First-principles data

crystal  symmetry  case  theory  remark  vacancy–In distance (2 nearest In atoms) [angstrom]  distance from the vacancy site to the 3rd–4th closest In atoms [angstrom]
zinc-blende InP  F-43m  vacancy on P's site, charge +1  GGA-PBEsol  a lower structure may have been missed; this charge state may not be the stable one  2.15  2.93